PET-MAD-S 1.6 (machine-learned potential) run on AlB3P4 (P-43m), +0.5% uniaxial strain along [111] finished: atomic volume = 13.8 Å³ per atom
EAM (force field) run on FeCo2Ni intermetallic (#12) finished: atomic volume = 11.2 Å³ per atom
AM05 run on TiPtAl2 intermetallic (#225), uniaxially strained by +1% along [110] finished: total magnetic moment per atom = 0.49 μB/atom
r²SCAN run on barium lanthanum titanium oxide BaLa2TiO6 (#155), at 4 GPa finished: atomic volume = 16.9 Å³ per atom
PET-OMAD-S (machine-learned potential) run on lead tin sulfide Pb6SnS7 (#148), uniaxially strained by -3% along [11-20] finished: atomic volume = 25.2 Å³ per atom
r²SCAN run on potassium bismuth titanium oxide KBiTi2O6 (#123), at 2.5 GPa finished: computed min. direct gap = 2.646 eV [measured: K0.5Bi0.5TiO3 (alloy, P4mm) at ambient pressure: optical gap 3.01 eV (ceramic, direct-gap Tauc plot, UV-visible Tauc plot)]
LDA run on RbNiF3 (rubidium nickel fluoride) (#221) (remark: doubtful) finished: directionally averaged hole effective mass (harmonic mean) = 6.711 m0
GGA-PBE run on ErMnCu4Sn (Pnma) finished: atomic volume = 15.9 Å³ per atom